Computed values

compound  space group  case  theory  remark  electron work function [eV]
(100)-oriented Mo<sub>2</sub>Sb<sub>3</sub> surface  C2/m  5.9 Å film  DFT (PBEsol)  -  4.90
Sr<sub>2</sub>PtI  -  (010) thin film, about 9 Å thick (on the ordered crystal's own axes), with Br for the outermost I  SOGGA  -  2.36
(10-10)-oriented Ta<sub>2</sub>Fe<sub>3</sub>Co surface  P6<sub>3</sub>/mmc  8.1 Å film  hybrid DFT (HSE06)  -  4.33
Au<sub>2</sub>Al  -  (001) thin film, about 11 Å thick  hybrid DFT (HSE06)  doubtful  4.55